non-crystalline InGaZnO4 formed by cooling at 270 kelvin per picosecond, O atom (bonded to 2 In, 1 Ga and 1 Zn; 3.52 Å from the defect) at interstitial H (charge -1; as H on metal; nearest metals In at 1.8 Å, Zn at 2.1 Å, In at 2.8 Å, Ga at 3.1 Å and Zn at 3.3 Å) | HSE06 on r2SCAN geometries (remark: such values missed their lab check; a learned potential made the glass; usually not the lowest form at this charge; includes a lasting rearrangement of the glass) | oxygen-17 quadrupolar coupling C_Q: 2.72 MHz